Computed values

With r²SCAN, we obtain for Ti2Bi (#139) an a-axis length of 4.150 Å and a c lattice constant of 14.26 Å.
With GGA-PBEsol, we obtain for Ag4Cu5 (#2) a B_0 of 139 GPa.
Calculations on a neutral Zn-on-Ga antisite (Zn(Ga)) in Hf6ZnGa2 (#189) (27-site supercell) with GGA-PBEsol yield an average DOS within approximately ±0.4 eV of the Fermi level of 0.951 states/eV per atom.
Calculations on CsKZn2SbP (#12) with r²SCAN yield an atomic volume of 30.0 Å^3/atom.
With rev-vdW-DF2, we obtain for a neutral Rh vacancy defect (v(Rh)) (site 3 of 3) in RuRh2Ga3 (#164) (36-site supercell) an average DOS within approximately ±0.4 eV of the Fermi level of 0.332 states/eV per atom.
Calculations on a neutral Sn-on-Ag antisite in Ag3SnSe3 (R-3) (28-atom cell) with r2SCAN+rVV10 yield an average DOS within approximately ±0.4 eV of the Fermi level of 0.188 states/eV per atom.
Calculations on IrCo3Ni (#160) with GGA-PBEsol (remark: without LO-TO splitting) yield a top zone-centre optical mode of 281 cm⁻¹.
Calculations on Co2CuAl4 (110) (#139) (9.8-Å-thick slab) with r2SCAN+rVV10 yield a magnetic moment per atom of 0.39 μB/atom.
With GGA-PBEsol, we obtain for LiAg3Cl4 (I-42m) an a-axis length of 5.782 Å and a c lattice constant of 11.49 Å.
Calculations on S at the F position (S(F)) (2-fold site) in Zn2SiF8 (#12) (1 of 24 replaced) with GGA-PBEsol yield an a-axis length of 8.679 Å, a cell parameter along the b axis of 6.550 Å, a c lattice constant of 4.913 Å, a mean dopant–nearest-neighbour distance of 2.175 Å and a lattice volume change on a per-atom basis of 16.07 %.
Calculations on CuPS (Pnma) with GGA-PBEsol yield a computed energy band gap of 0.00 eV.
Calculations on Pd at the Cu position (Pd(Cu)) in MgHfCu4 (#216) (1 of 16 replaced) with SevenNet-l3i5 (machine-learned potential) yield a substitution energy of -0.79 eV.
With r²SCAN, we obtain for Sn at the Al position (Sn(Al)) in SrGaAlS4 (#125) (1 of 4 replaced) an a-axis length of 7.480 Å, a c lattice constant of 6.051 Å, an average nearest-neighbor distance at the 4-coordinate dopant site of 2.542 Å and a lattice volume change on a per-atom basis of 1.577 %.
With HSE, we obtain for YAgTeS (#35) a computed energy band gap of 1.26 eV.
Calculations on La2Ru2Ir2AsP3 (#5) with r²SCAN yield a mass density of 9.322 g/cm3, a nearest-neighbor distance averaged over all atoms of 2.513 Å, an a-axis length of 5.659 Å, a cell parameter along the b axis of 11.48 Å, a c lattice constant of 5.659 Å and a cell angle beta (conventional cell) of 90.07 degrees.
Calculations on Sn at the Zr position (Sn(Zr)) (site 1 of 2) in BaSr3Zr4O12 (#6) (1 of 8 replaced) with optPBE-vdW (remark: doubtful: it includes the strain energy of another functional's geometry) yield a substitution energy of 5.58 eV.
With HSE, we obtain for a neutral Mg vacancy defect (v(Mg)) (next to 1 Ca, 10 Mg and 1 Zr) in CaMg14Zr (#187) (32-site supercell) (remark: doubtful) an average DOS within approximately ±0.4 eV of the Fermi level of 0.433 states/eV per atom.
With MACE-MPA-0 (machine-learned potential), we obtain for Cd4S3Te (#160) an atomic volume of 28.7 Å^3/atom.
With r²SCAN, we obtain for a neutral Cu vacancy defect (v(Cu)) in Co2CuAl2 (#166) (35-site supercell) a mean outward displacement of first-shell atoms from the defect site of -0.015 Å and a displacement d_max of the most displaced host atom of 0.039 Å.
With HSE, we obtain for the (110) surface of HfV2O6 (C2/m) (9.7 Å film) a computed energy band gap of 2.89 eV.
With GGA-PBEsol, we obtain for LaCoPdSb2 (110) (#129) (6.8-Å-thick slab) a surface energy of 1.14 J/m^2.
Calculations on the (110) surface of MnCo5 (P4/mmm) (5.2 Å film) with PBEsol+DMFT yield a highest long-lived on-site d-electron moment in the paramagnetic (PM) phase of 3.812 Bohr magnetons and a largest instantaneous d-electron local moment of 3.912 Bohr magnetons.
Calculations on a (100) thin film of zirconium monosulfide (thickness ≈ 9 Å) with rVV10 yield an average DOS within approximately ±0.2 eV of the Fermi level of 0.703 states/eV per atom.
With HSE, we obtain for CsCl-type CoGa an average DOS within approximately ±0.4 eV of the Fermi level of 0.335 states/eV per atom.